(100) Ru2ScKO6 surface (space group Imm2), 11.3 Å thick film | r2SCAN | average DOS within approximately ±0.2 eV of the Fermi level: 0.236 states/eV per atom | electron spin polarization in an energy window around EF: -95.85 % | highest spin magnetic moment among all atomic sites: 1.223 Bohr magnetons
In2TeSe (space group R-3m), S substituting for Se, 1 in 7 | optB88-vdW (remark: doubtful: it includes the strain energy of another functional's geometry) | energy of substitution: -0.11 eV
Y2OS2 (space group P21/c), P substituting for S (PS) (5-fold site), on 1 of 16 sublattice sites | optPBE-vdW | total magnetic moment per cell: 0.998 Bohr magnetons | highest spin magnetic moment among all atomic sites: 0.274 Bohr magnetons
TlFeF6 (space group R-3), neutral F interstitial, 32-atom cell, from the pure elements | r2SCAN | E_f: 0.43 eV
PtSnS2Se2 (space group C2/m) | LDA (remark: doubtful: it relaxed to a cell whose proportions differ from the given one's by over 8%) | calculated band gap Eg: 0.05 eV
(101) PbCsCl2Br surface (space group P4/mbm), 9.4 Å thick film | MACE-MPA-0 (machine-learned potential) | surface energy σ: 0.16 J/m2
(11-20) CuCoSr2P2 surface (space group P-6m2), 7.8 Å thick film | HSE12s | electron affinity (EA): 2.27 eV
MoWZrN2 (space group Cc) | r2SCAN | lattice constant a: 8.886 Å | lattice constant b: 5.251 Å | unit-cell edge length c: 5.993 Å
(110) GaNi8Pt2 surface (space group C2/m), 3.5 Å thick film | HISS | workfunction: 4.51 eV
HgCd6Te7 (space group R3m) | HSE06 | calculated largest spacing between adjacent energy levels near the Fermi level: 1.064 eV | calculated HOMO-LUMO gap: 1.064 eV
AlGaAs2 (space group Pm), neutral interstitial As (As_i), 48-site supercell | M05 | total magnetic moment per cell: 1 Bohr magnetons | highest spin magnetic moment among all atomic sites: 0.178 Bohr magnetons
Zn2Pd8P (space group P4/mmm), Cd substituting for Zn (CdZn), on 1 of 8 sublattice sites | r2SCAN | energy of substitution: 0.14 eV